Benchmark for bcc Ba

Grüneisen parameter at 300 K: lab: 0.86 (bcc); 0.9 (298 K, approximate) | calculated: PET-OMAD-S (machine-learned potential) 1.072; GGA-PBEsol 0.715; r²SCAN 0.765; DFT-LDA 0.5; GGA-PBE 0.869
C12: lab: 8 GPa (single crystal) | calculated: LAK 7.6 GPa; DFT-LDA 8.5 GPa; revPBE+D3 6.8 GPa; SCAN 6.4 GPa; HSE 7.1 GPa; PW91 7.47 GPa; GGA-PBE 7.28 GPa; r²SCAN 6.38 GPa; PBE0 7.7 GPa; GGA-PBEsol 7.5 GPa; PET-OMAD-S (machine-learned potential) 3.79 GPa; PBE+D4 8.01 GPa; vdW-DF3-opt2 8 GPa; BEEF-vdW 7.2 GPa
Density: lab: 3.6 g/cm³ (bcc) | calculated: r²SCAN 3.51 g/cm³; GGA-PBE 3.594 g/cm³; GGA-PBEsol 3.922 g/cm³; HSE 3.4 g/cm³; r2SCAN+rVV10 3.63 g/cm³